Calculated properties

gaseous tetraisopropoxohafnium (Hf(OiPr)4), Hf atom (bonded to 4 O), isolated molecule by r2SCAN+rVV10 => bond length Hf-O 1.92 Å
α-cristobalite SiO2(101) with 4.9 single silanols per nm², Hf atom (in CH3Cl2HfO; bonded to O and 2 Cl, and to 2 O of the surface) of the adsorbed product of the step O-HfCl3* + MeOH → O-HfCl2(OMe)* + HCl (earlier: HfCl4 binds at O-H and loses Cl as HCl), coverage 0.61 per nm² by r2SCAN+rVV10 (remark: the product may have lower forms) => bond length Hf-O 1.93 Å, shortest bond length Hf-Cl 2.34 Å, longest bond length Hf-Cl 2.39 Å, shortest bond length Hf-O (to the surface) 1.93 Å, longest bond length Hf-O (to the surface) 2.38 Å, height above the adsorbate-free surface's top heavy atom 1.2 Å